Ge on Hf's site near the interface of amorphous HfO2 on amorphous SiO2, 0.1 Å into the amorphous HfO2 from interface 2, at a site bonded to 7 O | TASK (remark: one site in one model; a metastable level in HSE06; includes a wider rearrangement of the stack; not converged with the cell's size; the same calculation in HSE06 missed its lab check) | ε(-1/-2) − E$_{VBM}$, a-HfO$_{2}$ 2.34 eV